ScNiAlO4 (Imma)
functional: PBEsol+DMFT
remark: not the ground state
largest lasting magnetic moment of any d shell in the paramagnetic regime: 1.871 Bohr magnetons
maximum equal-time d-shell moment: 1.911 Bohr magnetons

Sc3As2Se (001) surface (Immm), thickness t = 11.5 Å
functional: DFT-HSE06
E_vac − E_F: 3.78 eV

Zr3GeO (110) surface (Cmcm), thickness t = 13.4 Å
functional: vdW-DF2
remark: doubtful: it includes the strain energy of another functional's geometry
surface energy σ: 1.45 J/m²

Cd4ZnHgS4Se2 (Cm)
functional: DFT (LDA)
V/N: 23.8 A^3/atom

BaPb3Ca4Te8 (I4/mmm)
functional: DFT-PBEsol
V/N: 33.6 A^3/atom

Ti5WCo4 (P4/mmm), (110) surface, 8.5 Å film
functional: r2SCAN+rVV10
E_vac − E_F: 4.39 eV

MnPtSeS3 (Pm)
functional: DFT (LDA)
remark: not the ground state; doubtful: it includes the strain energy of another functional's geometry
ΔH_f: -0.45 eV atom⁻¹

Ba3Rh (Cmcm)
functional: DFT-r2SCAN
V/N: 43.9 A^3/atom

Ti2TaRu4Al (R3m)
functional: r2SCAN+SOC
density of states within about 0.4 eV of the Fermi energy: 0.128 states/eV per atom

InAl3BAs5 (R3m)
functional: HISS
calculated band gap: 0.52 eV

K2NaInP2 (C2/c), neutral native P interstitial, supercell size: 24 atoms
functional: DFT-r2SCAN
largest atomic spin magnetic moment: 0.176 Bohr magnetons

Sr2SbBr (11-20) surface (R-3m), thickness t = 4.7 Å
functional: DFT-PBEsol
calculated minimum direct band gap: 1.224 eV

CaTi2O4 (Cmcm), Sc incorporated on the Ca sublattice, on 1 of 6 sublattice sites
functional: DFT-r2SCAN
substitution energy: 0.48 eV

SrSc4Zn5 (110) surface (P4/mmm), thickness t = 7.2 Å
functional: DFT-HSE06
calculated band gap: 0.00 eV

ordered In0.875Ga0.125Se0.625S0.375 (Pm), two-dimensional crystal, thickness of 2 layers
functional: r2SCAN+rVV10
remark: doubtful
valence band maximum below the vacuum level: 5.90 eV

CaCu3Se3 (R-3)
functional: r2SCAN+rVV10
density of states within about 0.4 eV of the Fermi energy: 0.620 states/eV per atom

In5GaSb6 (Cm), Bi incorporated on the Sb sublattice (site 4 of 6), on 1 of 18 sublattice sites
functional: PET-OMAD-S+D3(BJ) (machine-learned potential)
substitution energy: 0.31 eV

Cs2In2As2S, film with its surfaces parallel to the (110) planes, ~12 Å thick, indexed on the ordered crystal's axes, outermost Cs replaced by Tl
functional: DFT-PBEsol
average nearest-neighbor distance: 2.756 angstrom
separation of the outermost nuclei along the surface normal: 10.98 angstrom
distance from a substituted site to the nearest host atom in the film: 2.963 angstrom

ordered GaP0.4Sb0.6 (100) surface (Imm2), thickness t = 8.3 Å
functional: HLE16
valence band maximum below the vacuum level: 6.10 eV

ZrPt3Se5Te3 (P3m1), S incorporated on the Se sublattice (site 5 of 5), on 1 of 15 sublattice sites
functional: DFT-r2SCAN
density of states within about 0.4 eV of the Fermi energy: 0.317 states/eV per atom

Mn2Al (110) surface (I4/mmm), thickness t = 9.7 Å
functional: rMS-RPBEl
density of states within about 0.2 eV of the Fermi energy: 0.827 states/eV per atom

Ir8Ni (Immm)
functional: DFT-PBEsol
V/N: 13.7 A^3/atom

LiAgBi2ZrO4Se2 (I-4m2)
functional: DFT-PBEsol
ΔH_mix relative to Li2Bi2ZrO4Se2 (I4/mmm) and Ag2Bi2ZrO4Se2 (I4/mmm): -1.890 meV atom⁻¹

La8Al2Ge (001) surface (C2/m), thickness t = 6.7 Å
functional: DFT-r2SCAN
surface energy σ: 0.86 J/m²